alpha-cristobalite SiO2 (101) surface carrying 4.9 × 10¹⁴ single silanols/cm², band of the B-O stretch of O bonded to B and Si (mixed with the symmetric B-O stretch of OH bonded to B; one mode per cell) at the reacting site before the step B-O-H* + HfCl4 → B-O-HfCl3* + HCl (earlier: BCl3 binds at O-H and loses Cl as HCl, then H2O replaces the grafted group's Cl with OH, releasing HCl (twice)), 1.6 nm² cell by DFT (PBEsol) (remark: such values missed their lab check in r2SCAN+rVV10) => wave number (harmonic) 1416 1/cm
isolated Ni adatom on strained Rh(111) (in-plane εxx = εyy = −3%) by DFT (PBEsol) (remark: functionals disagree on its spin) => adatom–Rh bond length (shortest) at the most stable site 2.38 Å, height above the topmost atom of the clean surface at the most stable adsorption site 1.86 Å, net Bader charge at the lowest-energy adsorption site 0.19 e, magnitude of the adatom's Hirshfeld magnetic moment (spin only) at the lowest-energy site 0.00 μB, energy in the hcp hollow less that in the fcc hollow 0.038 eV
GaN, In_Ga–V_Ga pair, charge -2, spin 1/2, about Cs symmetry, nucleus: N with 4 Ga at 1.94 to 1.97 Å, 2.96 Å from the atom with the most spin, mean of 2 alike by HSE06 hybrid DFT => site-projected net spin of p character (PAW sphere) 0.029 electrons
hydroxylated monoclinic HfO2(-111), with 2.3 terminal OH and 2.3 bridging OH per nm², reaction O-H* + CoCp(CO)2 → O-Co(CO)2* + CpH (first ligand exchange), 1.31 nm² cell by HSE06-D3(BJ)//r²SCAN+rVV10 (remark: not checked against measurements) => energy of adsorption before reaction, with negative values for bound states -1.06 eV, energy change on going from the separated reactants to the separated products 0.60 eV, E_rxn at the most stable site found (separated products vs. separated reactants) 0.19 eV, E(adsorbed products) − E(separated reactants), before desorption -0.12 eV, ΔE_des of the gaseous product 0.71 eV
intermediate in the gas-phase ligand metathesis RhF6 + SiH2I2 → RhF5I + SiH2FI, quartet, whose only reacting bonds are the old Rh-F and the new Si-F by PW6B95-D3(BJ)//ωB97X-D3(BJ) (remark: not checked against measurements) => H_rel (298 K, separated reactants as zero) -292.0 kJ/mol
reaction NiCp(NO)* → Ni(NO)* + (Cp)* on Al/Ni-terminated NiAl(110) precovered with 22.4 Ni per nm², 0.94 nm² cell by optB88-vdW//rev-vdW-DF2 (remark: the same calculation in rev-vdW-DF2 missed its lab check on clean surfaces' barriers; the surface itself rearranges; the layer rearranges into a higher form than its reference, and a lower one may exist; an adsorbed state may be short-lived; only an estimate, as no saddle converged) => forward barrier Ea,fwd, referenced to the adsorbed reactant 0.45 eV
pristine W(110), O atom (in C4H10O2P; bonded to P, and to W of the surface; accepting an H bond from O) of reacted BuPO3H2 (split into C4H10O2P (on W) and OH (on W)), coverage 0.67 per nm² by r²SCAN+rVV10 (remark: other products may be lower) => O-P bond distance 1.58 Å, O–W bond length to the surface 2.12 Å, d(H···A) of the H-bond accepted from O 1.87 Å, height z (z = 0 at the top heavy atom of the adsorbate-free surface) 2.2 Å
monoclinic HfO2 (P21/c) alloyed with Ba and Nb at 6.25% and 12.5% of the metal sites, respectively, stress-free, one quasi-random Hf26Nb4Ba2O64 cell by r²SCAN+rVV10 => effective CN of Nb 6.2, average bond length of Nb 2.029 Å, effective CN of Hf 6.6, average bond length of Hf 2.126 Å, effective CN of Ba 6.7, average bond length of Ba 2.492 Å
adsorbed N2O → adsorbed N2 + adsorbed O on Ru(0001) bearing 1.9 adsorbed chd per nm², 1.59 nm² cell, chd: 1,3-cyclohexadiene by rev-vdW-DF2 (remark: this method missed its lab check on clean surfaces' barriers) => forward barrier Ea,fwd, referenced to the adsorbed reactant 0.21 eV, activation energy of the reverse reaction from the separately adsorbed products 2.84 eV, TS energy vs. gas-phase reactant -1.39 eV
a-In-Ga-O (cation ratio In:Ga = 1:5), Ga atom (bonded to 4 O; 3.07 Å from the defect) at an O vacancy (charge 0; the missing O was bonded to 4 Ga; nearest metals Ga at 1.9 Å, Ga at 1.9 Å, Ga at 2.4 Å, Ga at 2.8 Å and Ga at 3.1 Å) by LAK on r²SCAN geometries (remark: such values missed their lab check; a learned potential made the glass; includes a lasting rearrangement of the glass; the sign means little, as η is near 1) => ⁷¹Ga quadrupole coupling C_Q (eQV_zz/h) 19.6 MHz
In at the bcc-Mo Σ17 (530)[001] symmetric tilt grain boundary, substituting on the most compressed Mo site, one solute atom per 0.87 nm² by r2SCAN meta-GGA (remark: this method missed its lab check) => segregation energy relative to a substitutional site in bulk Mo (negative = favorable segregation) 0.02 eV
cassiterite (SnO2), Ga_Sn–Zn_Sn pair, charge -2, spin 1/2, about Cs symmetry, nucleus: Sn with 6 O at 2.05 to 2.09 Å, 3.63 Å from the atom with the most spin by r²SCAN on HSE06 geometries => net unpaired spin inside the atomic Voronoi polyhedron -0.001 electrons